zinc blende BP; PBE; ΔH<sub>f</sub> -0.43 eV atom⁻¹ [experiment: formation enthalpy -115.5 kJ/mol (cubic, 298 K)]
KMgAs (Pmmn), Li-on-Mg substitution, under -3% of biaxial strain in the (100) plane (on the ordered crystal's own axes), 1 in 8; PBE (remark: doubtful: the moment doesn't fit the electron count, so bands are partly filled on this k-mesh); total spin magnetic moment of the cell 0.699 Bohr magnetons; maximum site-projected spin moment 0.044 Bohr magnetons
MgZn<sub>4</sub>S<sub>5</sub> (R3m); PBEsol; ΔH<sub>f</sub> -0.92 eV atom⁻¹
CrSi2-type NbGe<sub>2</sub>; LDA; density of states N(E) averaged over approximately E<sub>F</sub> ± 0.4 eV 0.372 states/eV per atom
RuCoSi<sub>2</sub>(110) surface (P4/mmm), 8.1 Å film; optB88-vdW; WF 4.91 eV
CdPb<sub>3</sub>O<sub>4</sub> (P4mm), 2D form, 2 layers; r2SCAN+rVV10 (remark: doubtful); ionization energy 3.97 eV
SnWS<sub>2</sub>TeSe (P3m1), neutral Te-on-Se antisite, 24-atom cell, from the pure elements; rev-vdW-DF2 (remark: doubtful: it includes the strain energy of another functional's geometry); formation enthalpy 0.38 eV
ζ-Fe<sub>2</sub>N(001) surface, 9.5 Å film; PBEsol (remark: doubtful: it includes the strain energy of another functional's geometry); γ<sub>surf</sub> 2.17 J m⁻²
marcasite-type RuAs<sub>2</sub>(010) surface, 6.2 Å film; PBE (remark: doubtful: the k-mesh, or the interpolation on it, may be too coarse); WF 4.85 eV
HfVSe<sub>4</sub> (P2/m); PBE+D3(BJ); mean spacing of neighbouring layers 5.927 Å
A15 Nb3Al (Pm-3n); MACE-MPA-0 (machine-learned potential); volume per atom 17.6 Å^3/atom
CaMgO<sub>4</sub> (P2<sub>1</sub>/c); PBEsol; lattice parameter a 5.110 Å; unit-cell parameter b 5.020 Å; lattice parameter c 5.170 Å